Simulation summary

- monoclinic HfNb2TiC4 in C2/m, monoclinic, -1.5% equibiaxial strain in (100), other strain components zero: r²SCAN+rVV10 electronic density of states near the Fermi level (within about 0.2 eV) 0.303 states/eV per atom
- orthorhombic RuTiS4 in Cmmm, orthorhombic, under an applied pressure of 2.5 GPa: DFT-PBEsol electronic density of states near the Fermi level (within about 0.2 eV) 0.615 states/eV per atom
- PtTe2 in P-3m1: DFT (LDA) electronic density of states near the Fermi level (within about 0.2 eV) 0.443 states/eV per atom, G_VRH 36.63 GPa, VRH Young's modulus 94.02 GPa, second-order elastic constant C11 158.3 GPa, second-order elastic constant C12 58.75 GPa, second-order elastic constant C13 49.93 GPa
- trigonal NbWSe3Te in P3m1, trigonal: r²SCAN+rVV10 electronic density of states near the Fermi level (within about 0.2 eV) 0.608 states/eV per atom
- B1 titanium monocarbide: DFT-PBEsol electronic density of states near the Fermi level (within about 0.2 eV) 0.150 states/eV per atom, G_VRH 188.3 GPa, VRH Young's modulus 457.2 GPa, second-order elastic constant C11 556.4 GPa, second-order elastic constant C12 121.7 GPa, second-order elastic constant C44 171.1 GPa [experiment: shear modulus 188.51 GPa, Young's modulus 462 GPa (5% porosity), C11 513 GPa (single crystal, 298 K), C12 110 GPa (single crystal), C44 177 GPa (single crystal)]
- Ni2Si3 in P-3m1: LDA (VWN) electronic density of states near the Fermi level (within about 0.2 eV) 0.472 states/eV per atom
- hexagonal NiPdAs in P-62m, hexagonal: DFT-PBE electronic density of states near the Fermi level (within about 0.2 eV) 0.649 states/eV per atom
- PtSi in P63mc: rSCAN electronic density of states near the Fermi level (within about 0.2 eV) 0.306 states/eV per atom, average Fermi velocity 9.791 10⁵ m/s
- orthorhombic Ti2TaMo3 in Cmmm, orthorhombic: DFT-r2SCAN electronic density of states near the Fermi level (within about 0.2 eV) 1.013 states/eV per atom
- MoSSe in P-3m1, at 2 GPa: DFT (LDA) electronic density of states near the Fermi level (within about 0.2 eV) 0.369 states/eV per atom
- orthorhombic Au2PbP2 in Cmcm, orthorhombic, -1.5% isotropic strain within the (001) plane: DFT-PBEsol electronic density of states near the Fermi level (within about 0.2 eV) 0.332 states/eV per atom, strain energy 5.440 meV atom⁻¹, mean in-plane stress σ∥ (positive = tensile) -2.869 GPa
- TiCoSi in P-62m, +1% biaxial strain in the (0001) plane, other dimensions held: DFT-PBE electronic density of states near the Fermi level (within about 0.2 eV) 0.800 states/eV per atom, strain energy 3.433 meV atom⁻¹, mean in-plane stress σ∥ (positive = tensile) 3.973 GPa